Sr3BiS4 [No. 139]
functional: r2SCAN+rVV10
calculated E_gap with SO coupling: 0.00 eV

Pd2RuTe2 [No. 72]
functional: DFT-HSE06
calculated E_gap with SO coupling: 0.00 eV